Calculated properties

Crystal; Symmetry; Case; Functional; Remark; Result
CaO₆V₂; C2/m, monoclinic; biaxial ε_∥ = -1.2%, (001) plane; r2SCAN meta-GGA; -; "longest V–neighbour distance in the first coordination sphere 2.001 Å; perpendicular strain ε_⊥ along the (001) normal 1.034 %"
Pt2Mo-type VNi2; Immm; -; r2SCAN meta-GGA; -; longest V–neighbour distance in the first coordination sphere 2.508 Å
O₈V₂W; Cmm2, orthorhombic; biaxial ε_∥ = -1%, (001) plane; r2SCAN meta-GGA; -; "longest V–neighbour distance in the first coordination sphere 1.987 Å; perpendicular strain ε_⊥ along the (001) normal 1.523 %"
Co₅Ga₆V; Immm, orthorhombic; -; GGA-PBEsol; -; longest V–neighbour distance in the first coordination sphere 2.925 Å
FeIrNiV; Pmmm, orthorhombic; -; GGA-PBEsol; doubtful; longest V–neighbour distance in the first coordination sphere 2.579 Å
YScTi2V2Ir4; C222; -1.5% biaxial strain in the (001) plane; r2SCAN meta-GGA; -; "longest V–neighbour distance in the first coordination sphere 2.468 Å; perpendicular strain ε_⊥ along the (001) normal 1.685 %"
TiVGe2; Pmm2; +1.5% biaxial strain in the (100) plane; r2SCAN meta-GGA; -; "longest V–neighbour distance in the first coordination sphere 2.952 Å; perpendicular strain ε_⊥ along the (100) normal -1.677 %"
Al₆TaV; Cmmm, orthorhombic; -; r2SCAN meta-GGA; -; longest V–neighbour distance in the first coordination sphere 2.825 Å
NbV2P; Cmcm; -; r2SCAN meta-GGA; -; longest V–neighbour distance in the first coordination sphere 2.936 Å
Pd₅V; Cmmm, orthorhombic; -; r2SCAN meta-GGA; -; longest V–neighbour distance in the first coordination sphere 2.752 Å
N₄Ti₃V₂; C2/m, monoclinic; at p = 12 GPa; r2SCAN meta-GGA; -; "longest V–neighbour distance in the first coordination sphere 2.067 Å; relative change in volume ΔV/V_0 -4.152 %"
NbTaV₅; P1̄, triclinic; at p = 10 GPa; r2SCAN meta-GGA; -; "longest V–neighbour distance in the first coordination sphere 3.225 Å; relative change in volume ΔV/V_0 -4.784 %"
Au₄V; C2/m, monoclinic; biaxial ε_∥ = -2.4%, (001) plane; GGA-PBEsol; -; "longest V–neighbour distance in the first coordination sphere 2.955 Å; perpendicular strain ε_⊥ along the (001) normal 3.491 %"
NbO₈Ti₂V; P2/m, monoclinic; biaxial ε_∥ = +1%, (001) plane; r2SCAN meta-GGA; -; "longest V–neighbour distance in the first coordination sphere 2.006 Å; perpendicular strain ε_⊥ along the (001) normal -1.107 %"
O₈SnV₃; P2, monoclinic; biaxial ε_∥ = +2.25%, (100) plane; r2SCAN meta-GGA; -; "longest V–neighbour distance in the first coordination sphere 2.115 Å; perpendicular strain ε_⊥ along the (100) normal -2.442 %"
V8CrMo3; C2/m; +1% biaxial strain in the (100) plane; r2SCAN meta-GGA; -; "longest V–neighbour distance in the first coordination sphere 3.096 Å; perpendicular strain ε_⊥ along the (100) normal -1.060 %"
orthorhombic O₅V₂; Pmmn, orthorhombic; -; r2SCAN meta-GGA; -; longest V–neighbour distance in the first coordination sphere 2.031 Å
VHf2TaSi4; Pmmm; -; r2SCAN meta-GGA; -; longest V–neighbour distance in the first coordination sphere 2.530 Å
FeV₁₅; Cmmm, orthorhombic; -; r2SCAN meta-GGA; -; longest V–neighbour distance in the first coordination sphere 3.010 Å
O₄TiV; Pmc2₁, orthorhombic; biaxial ε_∥ = +0.75%, (001) plane; GGA-PBEsol; -; "longest V–neighbour distance in the first coordination sphere 1.948 Å; perpendicular strain ε_⊥ along the (001) normal -0.418 %"
Hf₂O₈TiV; Pmm2, orthorhombic; -0.8% [010] uniaxial strain; r2SCAN meta-GGA; -; "longest V–neighbour distance in the first coordination sphere 1.981 Å; mean lateral strain ε_lat 0.251 %"
GeV₅; Cmmm, orthorhombic; biaxial ε_∥ = +1.5%, (100) plane; r2SCAN meta-GGA; -; "longest V–neighbour distance in the first coordination sphere 3.193 Å; perpendicular strain ε_⊥ along the (100) normal -1.791 %"
NbTaTe₈VW; Cm, monoclinic; biaxial ε_∥ = +3%, (100) plane; r2SCAN+rVV10; -; "longest V–neighbour distance in the first coordination sphere 2.768 Å; perpendicular strain ε_⊥ along the (100) normal -3.885 %"
VW₃; Immm, orthorhombic; biaxial ε_∥ = -1.6%, (010) plane; r2SCAN meta-GGA; -; "longest V–neighbour distance in the first coordination sphere 2.723 Å; perpendicular strain ε_⊥ along the (010) normal 1.486 %"
Nb₂NiV; Ama2, orthorhombic; -; r2SCAN meta-GGA; -; longest V–neighbour distance in the first coordination sphere 3.045 Å
V2Cr2Al5; Immm; -1% biaxial strain in the (001) plane; GGA-PBEsol; -; "longest V–neighbour distance in the first coordination sphere 2.801 Å; perpendicular strain ε_⊥ along the (001) normal 0.601 %"
MoV₁₁; Immm, orthorhombic; -0.75% [010] uniaxial strain; r2SCAN meta-GGA; -; "longest V–neighbour distance in the first coordination sphere 3.052 Å; mean lateral strain ε_lat 0.261 %"
α-TeVO4; P21/c; +1.5% biaxial strain in the (100) plane; r2SCAN meta-GGA; -; "longest V–neighbour distance in the first coordination sphere 2.100 Å; perpendicular strain ε_⊥ along the (100) normal -1.075 %"
WV2C; Cmcm; -; r2SCAN meta-GGA; -; longest V–neighbour distance in the first coordination sphere 2.394 Å
Au₂V; Cmcm, orthorhombic; biaxial ε_∥ = -0.5%, (001) plane; GGA-PBEsol; -; "longest V–neighbour distance in the first coordination sphere 2.821 Å; perpendicular strain ε_⊥ along the (001) normal 0.183 %"
AuV₂; C2/m, monoclinic; biaxial ε_∥ = +0.5%, (100) plane; r2SCAN meta-GGA; -; "longest V–neighbour distance in the first coordination sphere 3.187 Å; perpendicular strain ε_⊥ along the (100) normal -0.548 %"
Ba₂HO₃V; Immm, orthorhombic; at p = 6 GPa; HSE06 hybrid DFT; -; "longest V–neighbour distance in the first coordination sphere 1.978 Å; relative change in volume ΔV/V_0 -5.208 %"